Calculations on Ca3Co3(AsO4)4 (space group P21/c) with r2SCAN+U yield an electrons per atom (filled shells, O 2p) of 5.1 and a band centre from the valence band top (filled shells, O 2p) of -2.95 eV.